DFT results

formula; space group; system; method; remark; result
BaCu2O2; I41/amd; -; HSE06 hybrid DFT; -; "electron Fermi-surface complexity factor calculated with the HSE06 hybrid functional 1.1; HSE06 electron effective mass along the lightest direction 0.30 m_e; HSE06 conduction-band effective mass in the heavy-mass direction 0.84 m_e; HSE06 minimum direct CB1–CB2 splitting near the CBM 0.83 eV; assured electron complexity factor (HSE06) 1.1; assured electron density-of-states effective mass (HSE06) 0.42 m_e"
ordered LaTe0.25S0.75; P63/mmc; -; r²SCAN+rVV10; -; "elastic shear modulus 40 GPa; Young's modulus E 102 GPa"
ZnGa9As9S; R3m; -; HSE06 hybrid DFT; -; calculated Eg^SOC 1.11 eV
Sillén-type BaBiO2Br; Cmcm; -; r2SCAN meta-GGA; -; "elastic shear modulus 21 GPa; Young's modulus E 52 GPa"
Rb2AgAsS4; P-1; -; an optimally tuned hybrid (PBE-based, with a spin-orbit correction); -; offset of the lowest direct gap above the band gap, calculated with the optimally tuned hybrid 0.05 eV
SrCa(O2)2; C2; (10-1) surface; r2SCAN meta-GGA; -; VBM depth below vacuum 4.7 eV
InSe2; C2/m; -; HSE06 hybrid DFT; -; calculated minimum direct band gap 1.19 eV
Cu3Sn4; C2/m; -; r²SCAN+rVV10; with most of the surface rearranged; "equilibrium crystal shape (ECS) elongation 1.19; equilibrium crystal shape (ECS) flatness 1.13; relative area of the most exposed facet family in the Wulff construction 19 %; area-weighted mean surface energy from the Wulff construction 0.773 J/m^2; energy of formation of a 5 nm nanocrystal 0.166 eV/atom; equilibrium morphology sphericity 0.94"
ZnNi8Co3(PO4)8; P1; -; r²SCAN+U; -; mean atomic volume 11 Å3/atom
K2B2Se7; C2/c; (10-1) surface; r2SCAN meta-GGA; -; γ_surf 0.1 J/m^2
Ba3NiO4; R-3c; -; r²SCAN+rVV10; the magnetic order is undecided; net spin moment 0.2 μB per atom
wurtzite ZnS; -; (11-20) surface; RPBE; -; E_ads(H) from RPBE 1.86 eV